When Chevrel-phase TlMo6Se8 is calculated with r²SCAN, the absorption of a small sphere in water (400 to 700 nm) is 6.5 μm²/μm³ and the absorption of a small sphere in water (700 to 1350 nm) is 3.2 μm²/μm³.
We ran r²SCAN on Sr2Pd6Sb3 (P-62m, No. 189) and found that its shear modulus is 26.6 GPa, its Young's modulus is 72.0 GPa, its Poisson ratio is 0.35, its density is 8.07 g/cm³, its hydrostatic bulk modulus is 82.6 GPa and its universal anisotropy index is 0.27.
We ran r²SCAN on BaPdO(AsO4) (C2/c, No. 15) and found that its electron mass (along c) is 0.18 m_e, its electron mass (along b) is 31 m_e and its electron mass (normal to the bc plane) is 49 m_e.
When Cs2ThSe3 (C2/m, No. 12) is calculated with r2SCAN+rVV10, the electrons per atom (filled shells, Cs 5p) is 6.0, the band centre from the valence band top (filled shells, Cs 5p) is -7.84 eV, the electrons per atom (filled shells, Th 6d) is 2.2, the electrons per atom (filled shells, Th 5f) is 0.6, the band centre from the valence band top (filled shells, Th 5f) is -0.67 eV and the electrons per atom (filled shells, Se 4p) is 4.8.
We ran r²SCAN on L21 Mn2VSi and found that its net magnetic moment is 0.2 μB per atom.
When Pt3Sn4 (R-3m, No. 166) is calculated with r²SCAN, the mean Bader charge (Pt) is -1.06 e and the mean Bader charge (Sn) is 0.80 e.
We ran r²SCAN on YbPb3 (Pm-3m, No. 221) and found that its electrons per atom (filled shells, Yb 5d) is 1.8, its band centre from the Fermi level (filled shells, Yb 5d) is -4.23 eV, its electrons per atom (filled shells, Yb 4f) is 13.8, its band centre from the Fermi level (filled shells, Yb 4f) is -0.64 eV, its electrons per atom (filled shells, Pb 6s) is 1.6 and its band centre from the Fermi level (filled shells, Pb 6s) is -8.55 eV.
When Nd3Co4Sn13 (Pm-3n, No. 223) is calculated with r²SCAN (remark: metallic, and in good metals electrons carry most of the heat), the bulk over shear modulus is 1.82, the longitudinal sound speed is 4.27 km/s, the transverse sound speed is 2.40 km/s, the mean sound speed is 2.67 km/s, the Debye temperature is 284 K and the minimum lattice thermal conductivity is 0.64 W/(m K).
We ran r²SCAN on SnGeO3 (C2/c) and found that its mean electron effective mass is 0.40 electron masses.
When full-Heusler ScCo2Ge is calculated with r²SCAN, the states at the Fermi level per eV per atom of its element (Sc 3d) is 0.16, the states at the Fermi level per eV per atom of its element (Co 3d) is 0.25, the states at the Fermi level per eV per atom of its element (Ge 4s) is 0.010 and the states at the Fermi level per eV per atom of its element (Ge 4p) is 0.15.
We ran r2SCAN+rVV10 on Sr3Ca2Sb3 (P6_3/mcm, No. 193) and found that its elastic constant (C11) is 89.3 GPa, its elastic constant (C12) is 27.6 GPa, its elastic constant (C13) is 12.9 GPa, its elastic constant (C33) is 58.6 GPa and its elastic constant (C44) is 20.8 GPa.
We ran HSE06 on BaCdS2 (Pnma, No. 62) and found that its calculated band gap is 2.6 eV.
When NiPt2S4 (Fd-3m, No. 227) is calculated with r²SCAN, the gap slope with pressure is 15.5 meV/GPa, the calculated gap slope with log volume is -2.07 eV, the calculated least direct gap slope with log volume is -2.42 eV and the hydrostatic bulk modulus is 133 GPa.
We ran r²SCAN on CaZn9In2 (R-3m, No. 166) and found that its permittivity at 633 nm (ε1) is -25 and its permittivity at 633 nm (ε2) is 35.
We ran r2SCAN+rVV10 on TlBaPb2Cl8 (Pmmm, No. 47) and found that its net magnetic moment is 0.0 μB per atom.
When Cu2ScS3 (C2/m) is calculated with r²SCAN, the volume is 19 Å³ per atom.
We ran r²SCAN on CsPdRhF6 (Imma, No. 74) and found that its electron density of states mass is 5.9 m_e, its effective density of conduction states at 300 K is 3.6e+20 per cm³, its distance to the next conduction band of its spin is 0.15 eV, its hole mass is 11 m_e, its hole density of states mass is 11 m_e and its effective density of valence states at 300 K is 8.7e+20 per cm³.
We ran r2SCAN+U on Sr2CoTcO6 (P-1, No. 2) and found that its electron density of states mass is 6.4 m_e, its effective density of conduction states at 300 K is 4.1e+20 per cm³, its distance to the next conduction band of its spin is 0.01 eV, its hole mass is 4.3 m_e, its hole density of states mass is 7.0 m_e and its effective density of valence states at 300 K is 4.6e+20 per cm³.
We ran HSE06 on RaWF6 (C2/m, No. 12) and found that its sizes of the largest moments within atomic spheres (W) is 0.92 μB.
When CrPS4 (P-1, No. 2) is calculated with r2SCAN+rVV10 shifted to the HSE06 gap, the refractive index at long wavelengths is 2.45, the electronic permittivity is 5.98, the refractive index at 589 nm is 2.63, the birefringence at long wavelengths is 0.486, the birefringence at 589 nm is 0.639 and the onset of direct absorption at 1 per μm is 2.63 eV.
When PdCr3S6 (R-3, No. 148) is calculated with r²SCAN, the electrons per atom (filled shells, Pd 4d) is 8.7, the band centre from the Fermi level (filled shells, Pd 4d) is -3.74 eV, the electrons per atom (filled shells, Cr 3d) is 4.8, the band centre from the Fermi level (filled shells, Cr 3d) is -2.47 eV, the electrons per atom (filled shells, S 3p) is 4.6 and the band centre from the Fermi level (filled shells, S 3p) is -3.44 eV.
We ran r²SCAN on Y4AuSe2S (P2/m, No. 10) and found that its unscreened plasma energy of free electrons is 2.96 eV, its least unscreened plasma energy over polarisations is 2.50 eV, its lowest plasmon is 12.69 eV, its sunlight absorbed by an opaque piece is 54 %, its daylight through a 10 nm film is 48 % and its width of hyperbolic range is 0.00 eV.
We ran r²SCAN on PdPt2Bi2 (R-3m, No. 166) and found that its nearest neighbours (Pt–Bi) is 2.74 Å and its nearest neighbours (Pd–Pt) is 2.84 Å.
When Sc2As (P-62m, No. 189) is calculated with r²SCAN, the permittivity at 633 nm (ε1) is -1.1 and the permittivity at 633 nm (ε2) is 15.